Calculated properties

| Crystal | Space group | Case | Theory | VBM depth below vacuum [eV] |
|---|---|---|---|---|
| KTlGa2S4 | C2/c | (001) surface | r²SCAN+rVV10 | 5.8 |
| tetragonal PdZn26O27(001) | I4/mmm, tetragonal | - | DFT-r2SCAN | 5.3 |